{"compound": "C1 N1 Nb1 Zr1", "space_group": "P3m1, #156", "method": "PBEsol", "C33 [GPa]": 552.9, "C44 [GPa]": 132.9, "Voigt-Reuss-Hill Poisson ratio ν_VRH": 0.262}
{"compound": "Cd1 Cl6 K1 Sb1", "space_group": "P312, #149", "method": "PBEsol", "C33 [GPa]": 12.66, "C44 [GPa]": 6.09, "Voigt-Reuss-Hill Poisson ratio ν_VRH": 0.331, "longitudinal wave velocity of the polycrystalline aggregate [km/s]": 2.732, "transverse elastic wave velocity in the polycrystal [km/s]": 1.373, "Debye temperature derived from elastic moduli [K]": 146.7}
{"compound": "NiPtO3 (nickel platinum oxide)", "space_group": "R-3, #148", "method": "PBEsol", "remark": "not the ground state", "C33 [GPa]": 246.9, "C44 [GPa]": 84.63, "largest local spin magnetic moment μ_spin [μB]": 1.470, "Voigt-Reuss-Hill Poisson ratio ν_VRH": 0.343, "longitudinal wave velocity of the polycrystalline aggregate [km/s]": 5.639, "transverse elastic wave velocity in the polycrystal [km/s]": 2.755}
{"compound": "Pt-Cu-Al compound PtCuAl3", "space_group": "P3m1, #156", "method": "PBEsol", "C33 [GPa]": 310.7, "C44 [GPa]": 73.00, "Voigt-Reuss-Hill Poisson ratio ν_VRH": 0.266, "longitudinal wave velocity of the polycrystalline aggregate [km/s]": 5.653, "transverse elastic wave velocity in the polycrystal [km/s]": 3.191, "Debye temperature derived from elastic moduli [K]": 425.2}
{"compound": "Ti-In-Bi compound Ti5In2Bi", "space_group": "I4/mmm, #139", "method": "PBEsol", "C33 [GPa]": 157.4, "C44 [GPa]": 88.46, "Voigt-Reuss-Hill Poisson ratio ν_VRH": 0.281, "longitudinal wave velocity of the polycrystalline aggregate [km/s]": 4.993, "transverse elastic wave velocity in the polycrystal [km/s]": 2.754, "Debye temperature derived from elastic moduli [K]": 347.0}
{"compound": "Ca3 N3 Si1", "space_group": "R-3, #148", "method": "r²SCAN", "C33 [GPa]": 144.1, "C44 [GPa]": 64.22, "Voigt-Reuss-Hill Poisson ratio ν_VRH": 0.226, "longitudinal wave velocity of the polycrystalline aggregate [km/s]": 7.714, "transverse elastic wave velocity in the polycrystal [km/s]": 4.590, "Debye temperature derived from elastic moduli [K]": 607.7}
{"compound": "Zr3Nb2MoN6 (zirconium niobium molybdenum nitride)", "space_group": "P-6m2, #187", "method": "PBEsol", "C33 [GPa]": 571.6, "C44 [GPa]": 135.8, "Voigt-Reuss-Hill Poisson ratio ν_VRH": 0.276}
{"compound": "Ca2RhAgN", "space_group": "P4/mmm", "method": "r²SCAN", "C33 [GPa]": 318.7, "C44 [GPa]": 31.48, "Voigt-Reuss-Hill Poisson ratio ν_VRH": 0.276, "longitudinal wave velocity of the polycrystalline aggregate [km/s]": 5.119, "transverse elastic wave velocity in the polycrystal [km/s]": 2.847, "Debye temperature derived from elastic moduli [K]": 352.9}
{"compound": "NbNiGe (niobium nickel germanide)", "space_group": "I4/mmm, #139", "method": "PBEsol", "C33 [GPa]": 367.0, "C44 [GPa]": 90.18, "Voigt-Reuss-Hill Poisson ratio ν_VRH": 0.291, "longitudinal wave velocity of the polycrystalline aggregate [km/s]": 6.160, "transverse elastic wave velocity in the polycrystal [km/s]": 3.343, "Debye temperature derived from elastic moduli [K]": 460.3}
{"compound": "ScMoC2 (scandium molybdenum carbide)", "space_group": "P6_3/mmc, #194", "method": "PBEsol", "C33 [GPa]": 416.9, "C44 [GPa]": 78.94, "Voigt-Reuss-Hill Poisson ratio ν_VRH": 0.310, "longitudinal wave velocity of the polycrystalline aggregate [km/s]": 8.042, "transverse elastic wave velocity in the polycrystal [km/s]": 4.222, "Debye temperature derived from elastic moduli [K]": 635.4}
{"compound": "In-Ga compound InGa7", "space_group": "I4/mmm, #139", "method": "PBEsol", "C33 [GPa]": 69.43, "C44 [GPa]": 8.00, "highest phonon frequency at q = 0 for the cell used in the calculation [cm-1]": 176.5, "Voigt-Reuss-Hill Poisson ratio ν_VRH": 0.412, "longitudinal wave velocity of the polycrystalline aggregate [km/s]": 3.275, "transverse elastic wave velocity in the polycrystal [km/s]": 1.269}
{"compound": "AgZn2TlS4 (silver zinc thallium sulfide)", "space_group": "I-42m, #121", "method": "PBEsol", "C33 [GPa]": 88.31, "C44 [GPa]": 31.61, "highest phonon frequency at q = 0 for the cell used in the calculation [cm-1]": 305.8, "Voigt-Reuss-Hill Poisson ratio ν_VRH": 0.352, "longitudinal wave velocity of the polycrystalline aggregate [km/s]": 4.232, "transverse elastic wave velocity in the polycrystal [km/s]": 2.025}
{"compound": "Ca2Ir2GaSi (calcium iridium gallium silicide)", "space_group": "P4mm, #99", "method": "PBEsol", "C33 [GPa]": 89.78, "C44 [GPa]": 38.15, "Voigt-Reuss-Hill Poisson ratio ν_VRH": 0.228, "longitudinal wave velocity of the polycrystalline aggregate [km/s]": 4.308, "transverse elastic wave velocity in the polycrystal [km/s]": 2.557, "Debye temperature derived from elastic moduli [K]": 310.9}
{"compound": "Pd-Ni-Au-In compound PdNiAuIn2", "space_group": "P3m1, #156", "method": "PBEsol", "C33 [GPa]": 231.3, "C44 [GPa]": 28.68, "Voigt-Reuss-Hill Poisson ratio ν_VRH": 0.375, "longitudinal wave velocity of the polycrystalline aggregate [km/s]": 3.907, "transverse elastic wave velocity in the polycrystal [km/s]": 1.748, "Debye temperature derived from elastic moduli [K]": 224.7}
{"compound": "Ca-Pt-Pd compound Ca4Pt2Pd", "space_group": "R-3m, #166", "method": "PBEsol", "C33 [GPa]": 87.58, "C44 [GPa]": 30.27, "Voigt-Reuss-Hill Poisson ratio ν_VRH": 0.305, "longitudinal wave velocity of the polycrystalline aggregate [km/s]": 3.729, "transverse elastic wave velocity in the polycrystal [km/s]": 1.976, "Debye temperature derived from elastic moduli [K]": 230.4}
{"compound": "CaFeIrP2", "space_group": "I-4m2", "method": "PBEsol", "C33 [GPa]": 170.5, "C44 [GPa]": 93.00, "Voigt-Reuss-Hill Poisson ratio ν_VRH": 0.218, "longitudinal wave velocity of the polycrystalline aggregate [km/s]": 5.777, "transverse elastic wave velocity in the polycrystal [km/s]": 3.468, "Debye temperature derived from elastic moduli [K]": 466.1}
{"compound": "Ti-Ru-Zn compound Ti5Ru4Zn", "space_group": "P4/mmm, #123", "method": "PBEsol", "C33 [GPa]": 303.2, "C44 [GPa]": 95.04, "Voigt-Reuss-Hill Poisson ratio ν_VRH": 0.284, "longitudinal wave velocity of the polycrystalline aggregate [km/s]": 6.424, "transverse elastic wave velocity in the polycrystal [km/s]": 3.529, "Debye temperature derived from elastic moduli [K]": 482.8}
{"compound": "Hf4AlC3 (hafnium aluminum carbide)", "space_group": "P6_3/mmc, #194", "method": "PBEsol", "C33 [GPa]": 320.0, "C44 [GPa]": 136.0, "Voigt-Reuss-Hill Poisson ratio ν_VRH": 0.188}
{"compound": "ZrNiSi (zirconium nickel silicide)", "space_group": "I4/mmm, #139", "method": "PBEsol", "C33 [GPa]": 327.1, "C44 [GPa]": 101.5, "Voigt-Reuss-Hill Poisson ratio ν_VRH": 0.254, "longitudinal wave velocity of the polycrystalline aggregate [km/s]": 6.751, "transverse elastic wave velocity in the polycrystal [km/s]": 3.876, "Debye temperature derived from elastic moduli [K]": 521.8}
{"compound": "YNi4GaAl2", "space_group": "R-3m", "method": "PBEsol", "C33 [GPa]": 159.1, "C44 [GPa]": 60.82, "Voigt-Reuss-Hill Poisson ratio ν_VRH": 0.300, "longitudinal wave velocity of the polycrystalline aggregate [km/s]": 5.601, "transverse elastic wave velocity in the polycrystal [km/s]": 2.996, "Debye temperature derived from elastic moduli [K]": 412.3}
{"compound": "Ru-Rh-Ni-Al compound Ru2RhNi2Al5", "space_group": "P4mm, #99", "method": "PBEsol", "C33 [GPa]": 341.1, "C44 [GPa]": 118.8, "Voigt-Reuss-Hill Poisson ratio ν_VRH": 0.268, "longitudinal wave velocity of the polycrystalline aggregate [km/s]": 6.817, "transverse elastic wave velocity in the polycrystal [km/s]": 3.835, "Debye temperature derived from elastic moduli [K]": 545.5}
{"compound": "Hf-W-Cr compound Hf2WCr3", "space_group": "R-3m, #166", "method": "HSE06", "C33 [GPa]": 353.6, "C44 [GPa]": 71.95, "Voigt-Reuss-Hill Poisson ratio ν_VRH": 0.337}
{"compound": "Ba-Sr-Ca compound BaSr2Ca3", "space_group": "P4/mmm, #123", "method": "PBEsol", "C33 [GPa]": 17.39, "C44 [GPa]": 13.52, "Voigt-Reuss-Hill Poisson ratio ν_VRH": 0.323}
{"compound": "Ca-Ag-Bi compound Ca4Ag3Bi", "space_group": "R-3m, #166", "method": "HSE06", "C33 [GPa]": 42.59, "C44 [GPa]": 17.65, "Voigt-Reuss-Hill Poisson ratio ν_VRH": 0.294, "longitudinal wave velocity of the polycrystalline aggregate [km/s]": 3.253, "transverse elastic wave velocity in the polycrystal [km/s]": 1.758, "Debye temperature derived from elastic moduli [K]": 193.6}